Computed values

Formula  Method  Remark  Result
a single Zn adatom at an A step (with a square microfacet) of Ag(111)  transition-state theory on r²SCAN+rVV10  this method missed its lab check on barriers  hopping rate per path along the step edge, at its foot, at 25 °C 2.4e+07 s⁻¹; hopping rate per path along the step edge, at its foot, at 100 °C 2.7e+08 s⁻¹; hopping rate per path along the step edge, at its foot, at 250 °C 4.2e+09 s⁻¹; hopping rate per path along the step edge, at its foot, at 400 °C 1.9e+10 s⁻¹
isolated In atom adsorbed at the B-type ledge of Au(111) (triangular microfacet geometry)  transition-state theory on RPBE with r²SCAN+rVV10's prefactor  the same calculation in r2SCAN+rVV10 missed its lab check on barriers  hopping rate per path along the step edge, at its foot, at 25 °C 6.3e+10 s⁻¹
a single Nb adatom at a close-packed step of fcc Co(100)  transition-state theory on RPBE  the same calculation in r2SCAN+rVV10 missed its lab check on barriers; the adatom is metastable, as it's lower once it enters or rearranges the surface  hopping rate per path along the step edge, at its foot, at 25 °C 1.9e+08 s⁻¹; hopping rate per path along the step edge, at its foot, at 100 °C 1.2e+09 s⁻¹; hopping rate per path along the step edge, at its foot, at 250 °C 1e+10 s⁻¹; hopping rate per path along the step edge, at its foot, at 400 °C 3.4e+10 s⁻¹
a single Fe adatom at a B step (with a triangular microfacet) of Pd(111)  transition-state theory on RPBE with PBEsol's prefactor  the same calculation in r2SCAN+rVV10 missed its lab check on barriers; the adatom is metastable, as it's lower once it enters or rearranges the surface; the slab's magnetism may be an artefact  hopping rate per path along the step edge, at its foot, at 25 °C 9.9e+06 s⁻¹; hopping rate per path along the step edge, at its foot, at 100 °C 1.2e+08 s⁻¹; hopping rate per path along the step edge, at its foot, at 250 °C 2e+09 s⁻¹; hopping rate per path along the step edge, at its foot, at 400 °C 9.8e+09 s⁻¹
single Ru adatom at an Ni-decorated B step of Ru(0001) (triangular microfacet, Ni in every third edge site)  transition-state theory on PBEsol  the same calculation in r2SCAN+rVV10 missed its lab check on barriers; a lower route may have been missed; functionals disagree on its spin; the added element's arrangement is assumed  hopping rate per path along the step edge, at its foot, at 25 °C 0.35 s⁻¹; hopping rate per path along the step edge, at its foot, at 100 °C 120 s⁻¹; hopping rate per path along the step edge, at its foot, at 250 °C 92000 s⁻¹; hopping rate per path along the step edge, at its foot, at 400 °C 3.6e+06 s⁻¹
isolated Sn adatom at the A-type step (square microfacet) of Zn(0001)  transition-state theory on RPBE with r²SCAN+rVV10's prefactor  the same calculation in r2SCAN+rVV10 missed its lab check on barriers  hopping rate per path along the step edge, at its foot, at 25 °C 1.2e+08 s⁻¹; hopping rate per path along the step edge, at its foot, at 100 °C 8.8e+08 s⁻¹; hopping rate per path along the step edge, at its foot, at 250 °C 8.1e+09 s⁻¹; hopping rate per path along the step edge, at its foot, at 400 °C 2.8e+10 s⁻¹
single In adatom at a close-packed step on the W(110) surface  transition-state theory on r²SCAN+rVV10  this method missed its lab check on barriers; the slab's magnetism may be an artefact  hopping rate per path along the step edge, at its foot, at 25 °C 2.6e+07 s⁻¹; hopping rate per path along the step edge, at its foot, at 100 °C 2.5e+08 s⁻¹; hopping rate per path along the step edge, at its foot, at 250 °C 3.2e+09 s⁻¹; hopping rate per path along the step edge, at its foot, at 400 °C 1.3e+10 s⁻¹
isolated In atom adsorbed at the B-type ledge of Ir(111) (triangular microfacet geometry)  transition-state theory on RPBE with r²SCAN+rVV10's prefactor  the same calculation in r2SCAN+rVV10 missed its lab check on barriers  hopping rate per path along the step edge, at its foot, at 25 °C 4.1e+08 s⁻¹; hopping rate per path along the step edge, at its foot, at 100 °C 2.2e+09 s⁻¹; hopping rate per path along the step edge, at its foot, at 250 °C 1.5e+10 s⁻¹; hopping rate per path along the step edge, at its foot, at 400 °C 4.2e+10 s⁻¹
isolated Au atom adsorbed at the B-type ledge of Ti(0001) (triangular microfacet geometry)  transition-state theory on RPBE with PBEsol's prefactor  the same calculation in r2SCAN+rVV10 missed its lab check on barriers  hopping rate per path along the step edge, at its foot, at 25 °C 2.3e+08 s⁻¹; hopping rate per path along the step edge, at its foot, at 100 °C 1.2e+09 s⁻¹; hopping rate per path along the step edge, at its foot, at 250 °C 8.4e+09 s⁻¹; hopping rate per path along the step edge, at its foot, at 400 °C 2.5e+10 s⁻¹
isolated Ti adatom at the A-type step (square microfacet) of Hf(0001)  transition-state theory on RPBE with PBEsol's prefactor  the same calculation in r2SCAN+rVV10 missed its lab check on barriers; the slab's magnetism may be an artefact  hopping rate per path along the step edge, at its foot, at 25 °C 58000 s⁻¹; hopping rate per path along the step edge, at its foot, at 100 °C 2.3e+06 s⁻¹; hopping rate per path along the step edge, at its foot, at 250 °C 1.5e+08 s⁻¹; hopping rate per path along the step edge, at its foot, at 400 °C 1.5e+09 s⁻¹
isolated Hf atom adsorbed at the B-type ledge of Cu(111) (triangular microfacet geometry)  transition-state theory on r²SCAN+rVV10  this method missed its lab check on barriers; the adatom is metastable, as it's lower once it enters or rearranges the surface  hopping rate per path along the step edge, at its foot, at 25 °C 3.7e+08 s⁻¹; hopping rate per path along the step edge, at its foot, at 100 °C 1.9e+09 s⁻¹; hopping rate per path along the step edge, at its foot, at 250 °C 1.3e+10 s⁻¹; hopping rate per path along the step edge, at its foot, at 400 °C 3.8e+10 s⁻¹
isolated W atom adsorbed at the B-type ledge of Re(0001) (triangular microfacet geometry)  transition-state theory on RPBE with r²SCAN+rVV10's prefactor  the same calculation in r2SCAN+rVV10 missed its lab check on barriers  hopping rate per path along the step edge, at its foot, at 25 °C 120000 s⁻¹; hopping rate per path along the step edge, at its foot, at 100 °C 3.4e+06 s⁻¹; hopping rate per path along the step edge, at its foot, at 250 °C 1.5e+08 s⁻¹; hopping rate per path along the step edge, at its foot, at 400 °C 1.2e+09 s⁻¹
isolated Ni adatom at the A-type step (square microfacet) of Rh(111)  transition-state theory on RPBE with PBEsol's prefactor  the same calculation in r2SCAN+rVV10 missed its lab check on barriers  hopping rate per path along the step edge, at its foot, at 25 °C 2000 s⁻¹; hopping rate per path along the step edge, at its foot, at 100 °C 160000 s⁻¹; hopping rate per path along the step edge, at its foot, at 250 °C 2.4e+07 s⁻¹; hopping rate per path along the step edge, at its foot, at 400 °C 3.9e+08 s⁻¹
single Sn adatom at a close-packed step on the Ta(110) surface  transition-state theory on r²SCAN+rVV10 with PBEsol's prefactor  this method missed its lab check on barriers; the slab's magnetism may be an artefact  hopping rate per path along the step edge, at its foot, at 25 °C 290000 s⁻¹; hopping rate per path along the step edge, at its foot, at 100 °C 6.9e+06 s⁻¹; hopping rate per path along the step edge, at its foot, at 250 °C 2.6e+08 s⁻¹; hopping rate per path along the step edge, at its foot, at 400 °C 1.9e+09 s⁻¹